Q: What does DFT-r2SCAN give for a two-dimensional structure of MoS2?
A: The CBM depth below vacuum is 4.36 eV.

Q: What does rVV10 give for a two-dimensional structure of ordered W0.5Mo0.5O3 (remark: doubtful)?
A: The CBM depth below vacuum is 7.33 eV.

Task: estimate the DFT-HSE06 result for a sheet of LiGaSSe (on the lattice of InGaSSe) (remark: doubtful).
Answer: CBM depth below vacuum 5.39 eV

Task: estimate the DFT-PBEsol result for a two-dimensional structure of NbSI2 (remark: doubtful).
Answer: CBM depth below vacuum 4.77 eV

Task: estimate the PBEsol+D3(BJ) result for a two-dimensional structure of SnCdBi4Te8 (remark: doubtful).
Answer: CBM depth below vacuum 5.18 eV

Task: estimate the DFT-HSE06 result for a sheet of TiBr2 (-1.2% uniaxial strain along a shortest lattice vector).
Answer: CBM depth below vacuum 4.02 eV

Task: estimate the DFT (LDA) result for a sheet of TiPtSe2Te2 (+4% uniaxial strain along a shortest lattice vector) (remark: doubtful).
Answer: CBM depth below vacuum 4.60 eV

Task: estimate the DFT (LDA) result for a two-dimensional structure of HfSe2.
Answer: CBM depth below vacuum 5.25 eV

Q: What does rSCAN give for a sheet of SnSb2Te4 (+1% biaxial strain in its plane)?
A: The CBM depth below vacuum is 4.31 eV.

Task: estimate the DFT-PBE result for a two-dimensional structure of Sb2Se3.
Answer: CBM depth below vacuum 4.46 eV

Q: What does DFT-PBE give for a two-dimensional structure of MnBiSbTe4?
A: The CBM depth below vacuum is 3.90 eV.

Task: estimate the DFT-PBE result for a two-dimensional structure of CdTeMoO6 (ε_biax = +1.5% in plane).
Answer: CBM depth below vacuum 4.57 eV

Task: estimate the DFT-PBE result for a two-dimensional structure of SnSSe (constrained to the TiSSe lattice) (remark: doubtful).
Answer: CBM depth below vacuum 4.95 eV

Q: What does DFT-HSE06 give for a sheet of Bi2S3 (-1% biaxial strain in its plane)?
A: The CBM depth below vacuum is 4.13 eV.

Task: estimate the DFT-PBE result for a two-dimensional structure of Zr2SnPtSe8 (+1.6% uniaxial strain along the shortest lattice vector).
Answer: CBM depth below vacuum 5.08 eV

Q: What does AM05 give for a two-dimensional structure of Sb6STe8 (ε_biax = +1.6% in plane)?
A: The CBM depth below vacuum is 4.57 eV.

Task: estimate the DFT-PBE result for a two-dimensional structure of ZnSn3O4 (constrained to the CdSn3O4 lattice) (remark: doubtful).
Answer: CBM depth below vacuum 2.69 eV

Q: What does DFT-r2SCAN give for a two-dimensional structure of GeSSe (constrained to the HfSSe lattice) (remark: doubtful)?
A: The CBM depth below vacuum is 6.23 eV.

Q: What does vdW-DF2 give for a two-dimensional structure of ordered Sc2S1.5Se1.5?
A: The CBM depth below vacuum is 5.05 eV.

Q: What does DFT-PBE give for a two-dimensional structure of BiSbSeTe2 (ε_biax = +3% in plane) (remark: doubtful)?
A: The CBM depth below vacuum is 5.01 eV.

Task: estimate the DFT-PBE result for a sheet of WPCl (+4% biaxial strain in its plane) (remark: doubtful).
Answer: CBM depth below vacuum 5.51 eV

Q: What does PBEsol+SOC give for a two-dimensional structure of GaSBr (ε_biax = +1% in plane)?
A: The CBM depth below vacuum is 4.89 eV.

Q: What does r²SCAN+rVV10 give for a two-dimensional structure of SnZrS4?
A: The CBM depth below vacuum is 5.24 eV.

Task: estimate the RPBE result for a two-dimensional structure of ordered BiBr0.5I0.5Cl2 (remark: doubtful).
Answer: CBM depth below vacuum 4.27 eV